Calculated properties

- CFN [I4mm], at 4 GPa: AM05 theoretical smallest direct gap 6.515 eV
- Ni6SiTi [P4/mmm, #123], same cell size and shape as VNi6Si: r2SCAN theoretical band gap 0.00 eV
- AuF6P [F-43m, #216]: LDA mean electron effective mass 0.51 electron masses
- Al3Cu2 [P-3m1, #164], -1.6% (10-10) biaxial strain: PET-OMat-S (machine-learned potential) energy relative to the unstrained cell 3.552 meV/atom, mean in-plane stress, positive in tension -2.353 GPa
- Al2PAs [Pmn21]: PBEsol bulk modulus 79 GPa
- brannerite-type CdV2O6 [C2/m]: GW (G0W0@PBEsol) theoretical band gap 3.77 eV
- MnTaMoIr [F-43m]: MS-B86bl (remark: doubtful) density of states within about 0.2 eV of the Fermi level 0.763 states/eV per atom, mean Fermi velocity 2.760 10⁵ m/s, spin polarisation near the Fermi level 79.69 %, largest spin moment on one atom 3.368 μB
- CdHg2Zn2S5 [C2221]: PET-OMAD-S (machine-learned potential) lowest optical phonon at the zone centre (negative if imaginary) 20.24 cm⁻¹
- NbW4 [I4/m]: PBEsol elastic constant C33 505.3 GPa, elastic constant C44 124.9 GPa, Poisson's ratio (Hill average) 0.298, longitudinal speed of sound in a polycrystal 5.256 km/s, transverse speed of sound in a polycrystal 2.819 km/s, elastic Debye temperature 372.0 K
- AgSe2Y [C2/m, #12], -3% (100) biaxial strain: r2SCAN lattice constant a 15.68 Å, lattice constant b 4.064 Å, lattice constant c 7.000 Å, density 5.833 g/cm³, mean distance to the nearest neighbour 2.686 Å, shortest distance from Ag to its first shell of neighbours 2.615 Å [expt.: unstrained AgSe2Y (orthorhombic, AgErSe2 type, P212121): density = 5.79 g/cm³ (X-ray density)]
- NiSi4Ti2Zr [Pm, #6], -1.2% (001) biaxial strain: LDA volume 14.7 Å³ per atom
- YNi4Si6 [I-42m]: HSE06 theoretical band gap 0.00 eV